{"formula": "4H-SiC", "sg": "P6_3mc, no. 186", "case": "pair made of a missing Si atom and an O interstitial defect, 4H crystal, hexagonal (h) silicon lattice site, Q = +1, electron spin 1/2, roughly Cs defect geometry", "xc": "r2SCAN on HSE06 geometries", "remark": "a lower, rearranged state exists", "total spin population on the C atoms [electrons]": 0.91, "total spin population on the O atoms [electrons]": 0.04, "total spin population on the Si atoms [electrons]": 0.05}